First-principles data

With PBE0, we obtain for the Ge_Te defect in wurtzite magnesium telluride (P6₃mc, #186) (1 out of 18) (remark: doubtful: differences from other cells or methods may come from unequal k-meshes, smearings or other settings) a calculated widest gap near the Fermi level of 1.540 eV and a calculated gap between filled and empty levels of 1.540 eV. Measurements on undoped MgTe (β, wurtzite, P63mc) find a band gap of 3.49 eV (direct).

With TASK, we obtain for B substituting for C in KC2N2I (C2/m) (1 in 8) a calculated widest gap near the Fermi level of 5.048 eV and a calculated gap between filled and empty levels of 0.574 eV.

Calculations on an isolated sheet of C₃NH₅Br with HSE06 yield a calculated widest gap near the Fermi level of 5.001 eV and a calculated gap between filled and empty levels of 5.001 eV.

With MN12-SX, we obtain for the Ge_Si defect (site 2 of 2) in PdSi₃P₄ (I-42m, #121) (1 out of 12) a calculated widest gap near the Fermi level of 0.951 eV and a calculated gap between filled and empty levels of 0.951 eV.

With DD-RSH-CAM, we obtain for elpasolite CuNaRb₂F₆ (remark: doubtful) a calculated widest gap near the Fermi level of 8.886 eV.

Calculations on a neutral H interstitial in Hf3VO8 (C2/m) (36-atom cell) with PBE0 (remark: doubtful) yield a calculated widest gap near the Fermi level of 2.468 eV.

With HSE06, we obtain for the In_V defect in tetragonal zircon bismuth vanadate (1 out of 6) a calculated widest gap near the Fermi level of 2.829 eV and a calculated gap between filled and empty levels of 0.029 eV.

Calculations on Hf₂ZnCaN₄ (Cmcm, #63) with HSE06 yield a calculated widest gap near the Fermi level of 1.613 eV and a calculated gap between filled and empty levels of 1.613 eV.